HfTi<sub>2</sub>Se<sub>6</sub> (C2/m) (-2.4% biaxial strain in the (001) plane, other dimensions held) was studied in DFT (PBEsol), where its density of states within about 0.2 eV of the Fermi energy equals 0.500 states/eV per atom, its strain-induced change in total energy equals 12.26 meV per atom and its average of the two in-plane principal stresses (tension taken as positive) equals -3.506 GPa.